With r2SCAN, we obtain for Al₃RuHf₃Si₂ (space group P6̄2m) an interband ε2 (3 eV) of 20 and an interband ε2 (5 eV) of 11.
With r2SCAN, we obtain for Ir₅Nb₄Ti (space group P4/mmm) an interband ε2 (0.5 eV) of 71, an interband ε2 (0.75 eV) of 37, an interband ε2 (1 eV) of 21, an interband ε2 (1.25 eV) of 11, an interband ε2 (1.5 eV) of 13 and an interband ε2 (2 eV) of 27.